## Sc-terminated ScSi(010) surface with one Sc atom at 2.6 Å depth replaced by F, axes c < a < b, F relaxes off the site
r2SCAN+rVV10 on rescaled rev-vdW-DF2 geometries results
remark: the same calculation in rev-vdW-DF2 missed its lab check on pure metals
energy to replace one scandium atom with fluorine, referred to gaseous HF less half a molecule of H2 and to solid scandium: 2.27 eV
E_seg (vs. equivalent site 4.8 Å deep, negative when this site is preferred): -0.08 eV

## Ag at an W site in a-W4N, averaged over the different sites
PBEsol on r2SCAN geometries results
remark: not checked against measurements; a learned potential made the glass
E_f of the substitutional defect relative to bulk Ag and bulk W: 1.56 eV